[HSE] Mg2Cd2HgSSe4 [Pm]: computed band-gap energy = 1.42 eV